DFT results

- Pt2Al3 [P-3m1, trigonal], freestanding 1.9 nm thick membrane with (10-10) surface orientation, made, 16-layer slab, Al-terminated on both sides: PBEsol on rescaled r²SCAN geometries density of states at the Fermi level 0.170 states/(eV atom)
- elemental ruthenium (Ru) [P63/mmc, hexagonal], Ag randomly substituted for Ru, 12.0 defects per 100 lattice sites: r²SCAN on PBEsol geometries density of states at the Fermi level 0.84 states/(eV atom)
- ruthenium monoaluminide (RuAl) [Pm-3m, cubic], Rh randomly substituted for Ru, 6.1 defects per 100 lattice sites, i.e. 12% of the Ru sublattice: GGA-PBEsol density of states at the Fermi level 0.75 states/(eV atom)
- CuAl2 [I4/mcm], randomly placed Ga atoms on Al sites, 24.8 per 100 lattice sites, or 37% of the Al sites: r²SCAN on PBEsol geometries density of states at the Fermi level 0.30 states/(eV atom)
- ruthenium monosilicide (RuSi) [Pm-3m, cubic], freestanding 1.86 nm thick membrane with (110) surface orientation, made, 9-layer slab: PBEsol + non-self-consistent spin-orbit coupling on rescaled r²SCAN geometries density of states at the Fermi level 0.269 states/(eV atom)
- hafnium(III) nitride (HfN) [Fm-3m, cubic], freestanding 0.45 nm thick membrane with (100) surface orientation, made, 2-layer slab: PBEsol on rescaled r²SCAN geometries density of states at the Fermi level 0.479 states/(eV atom)
- elemental rhodium (Rh) [Fm-3m, cubic], Zr randomly substituted for Rh, 12.0 defects per 100 lattice sites: GGA-PBEsol density of states at the Fermi level 1.1 states/(eV atom)
- aluminium (Al) [Fm-3m, cubic], Zr randomly substituted for Al, 5.8 defects per 100 lattice sites: r²SCAN on PBEsol geometries density of states at the Fermi level 0.40 states/(eV atom)
- Al3Hf [I4/mmm, tetragonal], isolated [110] wire in vacuum, 0.56 nm in diameter,, tI8 D0₂₂ lattice, 8 atoms per period along the axis, as Al6Hf2: PBEsol + non-self-consistent spin-orbit coupling on rescaled r²SCAN geometries (remark: partly reconstructed from the ideal cut; functionals differ widely on its moments) density of states at the Fermi level 0.888 states/(eV atom)
- Al3Sc [Pm-3m], randomly placed Pd atoms on Al sites, 2.9 per 100 lattice sites, or 4% of the Al sites: r²SCAN on PBEsol geometries density of states at the Fermi level 0.30 states/(eV atom)
- molybdenum (Mo) [Im-3m, cubic], Ar randomly substituted for Mo, 6.0 defects per 100 lattice sites: r²SCAN on PBEsol geometries density of states at the Fermi level 0.60 states/(eV atom)
- W [Im-3m], randomly placed Ga atoms on W sites, 3.0 per 100 lattice sites: GGA-PBEsol density of states at the Fermi level 0.43 states/(eV atom)
- elemental tantalum (Ta) [Im-3m, cubic], Zn randomly substituted for Ta, 3.0 defects per 100 lattice sites: GGA-PBEsol density of states at the Fermi level 1.2 states/(eV atom)
- copper (Cu) [Fm-3m, cubic], Ar randomly substituted for Cu, 2.9 defects per 100 lattice sites: LDA on PBEsol geometries (remark: the lattice partly rebuilt itself on relaxing; a cell changed shape, which a film might not allow) density of states at the Fermi level 0.29 states/(eV atom)
- amorphous-phase Ru24Mo36N40, rapidly cooled from the liquid state: GGA-PBEsol (remark: a learned potential made the glass) density of states at the Fermi level 0.56 states/(eV atom)
- rhenium (Re) [P63/mmc, hexagonal], freestanding 3.11 nm thick membrane with (10-10) surface orientation, made, 26-atomic-layer slab, Re-terminated on both sides with an unrelaxed first interlayer spacing of 0.80 Å: PBEsol on rescaled r²SCAN geometries density of states at the Fermi level 0.800 states/(eV atom)